PBEsol predicts that a (11-20) film of BaCu2Al (about 13 Å thick (on the ordered crystal's own axes), with Ca for the outermost Ba) has an E_vac − E_F of 3.9 eV.

r2SCAN predicts that the (001) surface of CrRu2 in C2/m (18.1 Å film) (remark: doubtful: the run may have ended in a false, metastable or unconverged electronic or spin state) has an E_vac − E_F of 4.9 eV.

r2SCAN predicts that the Mg2IrAl3(10-10) surface in P6_3/mmc, No. 194 (13.6 Å thick layer) has an E_vac − E_F of 3.8 eV.

HSEsol+SOC gives the V5Ge(010) surface in Cmmm, No. 65 (18.4 Å thick layer) an E_vac − E_F of 5.0 eV.

OFR2 gives the BaPdZn2(110) surface in Cmcm, No. 63 (11.8 Å thick layer) an E_vac − E_F of 3.5 eV.

PBEsol gives the (110) surface of Pd2Au3CuSn6 in C2/m (12.3 Å film) an E_vac − E_F of 4.4 eV.

HSE06 predicts that the ScMnGe(001) surface in P4/nmm, No. 129 (20.2 Å thick layer) (remark: doubtful) has an E_vac − E_F of 2.9 eV.

PBEsol gives the KPrO2(11-20) surface in R-3m, No. 166 (3.6 Å thick layer) an E_vac − E_F of 1.6 eV.

r2SCAN gives a slab cut parallel to the (0001) plane of Mg4PdAu2 (around 15 Å in thickness, indices relative to the ordered structure's axes) an E_vac − E_F of 3.5 eV.

HSE06+D3(BJ) gives an atomically thin sheet of Ni2PTe2 in P6_3/mmc, No. 194 (1 layer thick) an E_vac − E_F of 4.4 eV.

r2SCAN+SOC predicts that the (001) surface of Pt2GaSi in P21/m (18.7 Å film) has an E_vac − E_F of 4.2 eV.

r2SCAN+rVV10 gives the Ti5Ru4Rh(110) surface in P4/mmm, No. 123 (8.6 Å thick layer) an E_vac − E_F of 4.6 eV.

PBEsol predicts that the Zr4AlAs(101) surface in P4/mcc, No. 124 (6.3 Å thick layer) has an E_vac − E_F of 3.6 eV.

PBEsol predicts that the Zr6GaBi2(10-10) surface in P-62m, No. 189 (6.6 Å thick layer) has an E_vac − E_F of 3.8 eV.

BEEF-vdW gives the Ni3Sn2Sb(110) surface in Cmcm, No. 63 (5.9 Å thick layer) an E_vac − E_F of 4.6 eV.

optPBE-vdW predicts that a (11-20) film of HfTiNi2 (about 8 Å thick (on the ordered crystal's own axes), with Pt for the outermost Ni) has an E_vac − E_F of 4.3 eV.

WC predicts that a (001) film of ScZnIn2 (about 7 Å thick ({0001} on the underlying hexagonal axes), with Ga for the outermost In) has an E_vac − E_F of 3.8 eV.

PBEsol predicts that the Fe5Ga(100) surface in C2/m, No. 12 (10.4 Å thick layer) has an E_vac − E_F of 4.2 eV.

HSE06 predicts that a slab cut parallel to the (110) plane of LaCoPdP2 (~8 Å slab cut parallel to {100} of the tetragonal parent structure, with Ni occupying the outermost Co sites) has an E_vac − E_F of 4.0 eV.

LDA predicts that the Cu2Al(001) surface in Cmcm, No. 63 (4.2 Å thick layer) has an E_vac − E_F of 5.0 eV.

HISS gives the Au4GaSnSb2(100) surface in I4/mmm, No. 139 (8.4 Å thick layer) an E_vac − E_F of 4.5 eV.

r2SCAN+D3(BJ)-ATM predicts that the (001) surface of Zr3Ga3Al in C2/m (12.6 Å film) has an E_vac − E_F of 3.9 eV.

HISS predicts that the L21 TaCo2Al(110) surface (6.2 Å thick layer) (remark: doubtful) has an E_vac − E_F of 4.7 eV.

LDA gives the RuIr5(110) surface in P4/mmm, No. 123 (5.7 Å thick layer) an E_vac − E_F of 5.4 eV.